Simulation summary

Compound & Space group & System & Method & Result \\
\hline
Al4TeSe2S & #156 & constrained to the Ga4TeSe2S lattice & GW (G0W0 from PBEsol) & theoretical band-gap energy 1.55 eV \\
KTlO2 & Fd-3m & - & PET-OMat-S (machine-learned potential) & frequency of the lowest Γ-point optical mode (negative values denote imaginary frequencies) -170.7 cm⁻¹ \\
Fe2Co3Au3 & #99 & - & PET-OMat-S (machine-learned potential) & atomic volume 14.0 Å³/atom \\
SnHgSeTe & #25 & - & PET-MAD-S 1.6 (machine-learned potential) & E_form -0.21 eV per atom \\